Within DFT (r2SCAN), La substituting for Sr in Sr2Cu4GeAs3 (C222) (1 in 6) is found to have a substitution energy of -0.89 eV.